Simulation summary

Crystal, System, Theory, Remark, Shortest pseudocubic lattice parameter [Å], Intermediate pseudocubic lattice parameter [Å], Pseudocubic long-axis length [Å]
ZrO2 in the tetragonal P42/nmc structure with Sc replacing 3.12% of the cations and F replacing 1.56% of the anions, "zero pressure, one Zr31ScO63F SQS", LDA, not checked against measurements, 5.031, 5.031, 5.110